Calculated properties

Compound & Space group & Case & Method & Remark & Result \\
\hline
2×1-reconstructed (100) face of germanium with each row consisting of identically oriented OH–Ge–Ge–H dimers & - & band of the rock of CH3 bonded to C (mixed with the rock of CH2 bonded to C and N; the 3rd highest in wavenumber of 3 such; one mode per cell) at the reacting site after the step O-H* + Hf(NEtMe)4 → O-Hf(NEtMe)3* + HNEtMe, simulation cell of 1.3 nm² & rev-vdW-DF2 & the product may have lower forms & wave number (harmonic) 792 cm-1 \\
H$_2$S/zb-ZnS(110) (one molecule per top-layer Zn, 1/3 dissociated into SH and H) & - & band of the S-H stretch of SH bonded to Zn (mixed with the S-H stretch of SH2 bonded to Zn; the higher in wavenumber of 2 such; one mode per cell), simulation cell of 1.2 nm² & r2SCAN+rVV10 & - & wave number (harmonic) 2644 cm-1; Morse-corrected vibrational frequency 2538 cm-1; harmonic wavenumber ν̃ of the deuterated analogue (D instead of H) 1898 cm-1 \\
α-cristobalite SiO$_2$(101) surface with 4.9 single silanol groups per nm² & - & gain peak (mostly the antisymmetric Si-O stretch of O bonded to two Si) in the infrared difference spectrum (after less before, reacting groups only, field normal to the surface, 20 cm-1 line width) of the step O-SiH2I* + H2O → O-SiH2(OH)* + HI (earlier: SiH2I2 binds at O-H and loses I as HI), simulation cell of 1.6 nm² & r2SCAN+rVV10 & such values missed their lab check in r2SCAN+rVV10; the product may have lower forms & wave number (harmonic) 1188 cm-1 \\
4H-SiC & P63mc & vanadium (V, which isn't a vacancy) on Si's site next to interstitial H, 4H polytype, charge +1, C1 but nearly Cs symmetry, local vibrational mode: the highest of 2, mainly a stretch of C-H & RPBE at r2SCAN's lattice & rough, as the stretch pulls hard on its neighbours & wave number within the harmonic approximation 2931 cm-1 \\
OH-terminated α-Al$_2$O$_3$(0001) with 15.3 bridging OH nm⁻² & - & band of the O-H stretch of OH bonded to two Al (the higher in wavenumber of 2 such; 2 modes per cell) at the reacting site before the step O-H* + HfCl4 → O-HfCl3* + HCl, simulation cell of 1.4 nm² & r2SCAN+rVV10 & such values missed their lab check in r2SCAN+rVV10 & intensity-weighted centroid of the harmonic frequencies 3865 cm-1; Morse-corrected vibrational frequency 3678 cm-1; harmonic wavenumber ν̃ of the deuterated analogue (D instead of H) 2813 cm-1 \\
clean Si(001)-2×1 & - & band of the umbrella of SnH3 bonded to Si (one mode per cell) at the reacting site after the step SnH4(g) → SnH3* + H* (at the two atoms of one dimer (bare Si and bare Si)), 2.4 nm² cell & r2SCAN+rVV10 & the product may have lower forms & wave number (harmonic) 645 cm-1; harmonic wavenumber ν̃ of the deuterated analogue (D instead of H) 458 cm-1 \\
monoclinic HfO2 & P21/c & N on O's site next to Ti on Hf's site, charge +2, at a 3-fold site of O, C1 symmetry, local vibrational mode: the only one, mainly a stretch of O-N & PBEsol at r2SCAN's lattice & its lab check passed, but had no case like this & wave number within the harmonic approximation 1011 cm-1 \\
gaseous SiCl(OH) & - & name: chloro(hydroxo)silicon & ωB97X-D3(BJ) & - & ω$_{harm}$ (mode 1 of 6, numbered by increasing wavenumber) 271 cm-1; ω$_{harm}$ (mode 2 of 6, numbered by increasing wavenumber) 490 cm-1; ω$_{harm}$ (mode 3 of 6, numbered by increasing wavenumber) 520 cm-1; ω$_{harm}$ (mode 4 of 6, numbered by increasing wavenumber) 798 cm-1; ω$_{harm}$ (mode 5 of 6, numbered by increasing wavenumber) 912 cm-1; ω$_{harm}$ (mode 6 of 6, numbered by increasing wavenumber) 3864 cm-1 \\
HfZrO$_4$ (hafnium zirconium oxide) & Pc, monoclinic & carbon–silicon defect pair (CO–SiHf), polar orthorhombic phase, Hf and Zr in alternate (001) planes, charge +4, at a 4-fold site of O, C1 symmetry, local vibrational mode: the highest of 5, an asymmetric O-C-Si stretch & RPBE at r2SCAN's lattice & its lab check passed, but had no case like this & wave number within the harmonic approximation 1405 cm-1 \\
InGaZnO$_4$ (indium gallium zinc oxide) & P2/m, monoclinic & aluminum–oxygen defect pair (Al$_{Zn}$–O$_{i}$), Ga and Zn ordered in rows, charge -1, C1 symmetry, further mode above the host's phonon bands: the only one, largest on an O with 2 Ga and 1 Zn as neighbours & DFT (r2SCAN) & further local modes may be missing & wave number within the harmonic approximation 788 cm-1 \\
clean GaN(10-10) & - & band of the O-H stretch of OH bonded to Ga (one mode per cell) at the reacting site after the step H2O(g) → OH* + H* (at two bonded surface atoms (bare Ga and bare N)), 1.3 nm² cell & r2SCAN+rVV10 & the product may have lower forms & wave number (harmonic) 3751 cm-1; Morse-corrected vibrational frequency 3562 cm-1; harmonic wavenumber ν̃ of the deuterated analogue (D instead of H) 2731 cm-1 \\
β-Si$_3$N$_4$ & - & aluminum–silicon defect pair (AlSi–SiN), charge +4, Cs symmetry, local vibrational mode: the 2nd highest of 3, mostly of atoms other than the defect's Al, in a phonon gap & PBEsol at r2SCAN's lattice & its lab check passed, but had no case like this & wave number within the harmonic approximation 782 cm-1 \\
(111)-oriented diamond with hydrogen termination (one H per topmost C) & - & band of the antisymmetric C-H stretch of CH3 bonded to Si (6 modes per cell) at the reacting site after the step C-H* + SiMe3(NMe2) → C-SiMe3* + HNMe2, simulation cell of 0.9 nm² & r2SCAN+rVV10 & the product may have lower forms & intensity-weighted centroid of the harmonic frequencies 3084 cm-1; Morse-corrected vibrational frequency 2955 cm-1; harmonic wavenumber ν̃ of the deuterated analogue (D instead of H) 2278 cm-1 \\
AlN(0001) with three NH$_2$ and one NH$_3$ per four surface Al atoms (one adsorbate on each) & - & band of the scissor of NH2 bonded to Al (the lower in wavenumber of 2 such; 6 modes per cell), simulation cell of 1.0 nm² & r2SCAN+rVV10 & the slab has an unscreened polarization field & intensity-weighted centroid of the harmonic frequencies 1504 cm-1; harmonic wavenumber ν̃ of the deuterated analogue (D instead of H) 1115 cm-1 \\
gaseous AlOBr⁻ & - & doublet, anion of: bromooxoaluminium & ωB97X-D3(BJ) & - & ω$_{harm}$ (mode 1 of 3, numbered by increasing wavenumber) 169 cm-1; ω$_{harm}$ (mode 2 of 3, numbered by increasing wavenumber) 309 cm-1; ω$_{harm}$ (mode 3 of 3, numbered by increasing wavenumber) 992 cm-1 \\